Computed values

formula  symmetry  system  method  V/N [Å3/atom]
SrCaNCl  R-3m  -  PBEsol  20.3
Na2NiZnO4  #10  +1.2% uniaxial strain along [100]  HISS  9.9
TaZn3  #123  -  HSEsol+SOC  14.6
Ir2MnGa  #123  -  HSE06  14.0
Nb2PtAl3  #65  +1% biaxial strain in the (001) plane  PBEsol  15.8
MgCd5S4Se2  #8  -  AM05  26.0
HfCuZn2  #216  -  HSE12  15.3
MgHfCu2Ga2  #164  -  BEEF-vdW  16.5